Computed values

At the LDA level, a 2D sheet of Sn₂S₃Se (space group Cm) (1-layer-thick film) shows a cleavage energy of 0.2 J m⁻².
According to GFN1-xTB (tight binding), InGaP₂ (space group Cm) has a θD from elastic constants of 323.4 K.